First-principles data

We ran r²SCAN on ordered Ta0.5Nb0.5C (#123) (remark: without LO-TO splitting) and found that its maximum zone-center phonon frequency (no LO-TO splitting) is 601 cm-1.